First-principles data

| Compound | Symmetry | System | Method | Remark | Result |
|---|---|---|---|---|---|
| Ba2Sc4ZrNbO12 | Pm | - | BLYP | doubtful | average DOS within approximately ±0.4 eV of the Fermi level 0.139 states/eV per atom |
| CdHg2ZnS4 | Amm2, No. 38 | +3% biaxial strain in the (100) plane | PBEsol | - | length of lattice vector a 3.932 Å; lattice parameter b 8.373 Å; cell length c 11.84 Å; mass density 6.025 g/cm^3; average nearest-neighbor distance 2.459 Å; shortest bond length from S to its first coordination sphere 2.387 Å |
| Ba2ZrTiO6 | P4/mmm, No. 123 | +1.2% biaxial strain in the (001) plane | PBE | - | hole effective mass (harmonic mean over directions) 1.223 mₑ |
| FeNi3B2 | Fmm2, No. 42 | +0.75% biaxial strain in the (100) plane | PBE | - | average volume per atom 8.9 A^3/atom |
| cubic KGeI3 | - | - | PBEsol | - | G_VRH 11.35 GPa; E_VRH 28.86 GPa; elastic tensor component C11 50.05 GPa; elastic tensor component C12 6.57 GPa; elastic tensor component C44 7.11 GPa |
| ordered Ti0.5Hf0.5C | R3m, No. 160 | - | LDA | doubtful: the gap is so narrow that the bands may be inverted | hole effective mass (harmonic mean over directions) 1.383 mₑ |
| Bi2FeAlO6 | C2/m, No. 12 | - | PBE+U | doubtful | total magnetic moment per atom 0.50 Bohr magnetons per atom |
| beta-MoGe2 | I4/mmm | +0.5% biaxial strain in the (001) plane | PBEsol | without LO-TO splitting | top zone-centre optical mode 264 cm-1 |
| TmRe2Fe10 | Immm, No. 71 | - | PBE | - | ΔHf -0.05 eV per atom |
| ordered WSe0.75Te1.25 | Pm, No. 6 | +1.5% biaxial strain in the (001) plane | LDA | - | average DOS within approximately ±0.4 eV of the Fermi level 0.285 states/eV per atom |
| ScGaAlN3 | I4mm, No. 107 | - | MS2 | - | hole effective mass (harmonic mean over directions) 0.357 mₑ |
| ordered WS0.25Se1.75 | Pm, No. 6 | -0.5% biaxial strain in the (001) plane | GFN1-xTB (tight binding) | - | average volume per atom 18.4 A^3/atom |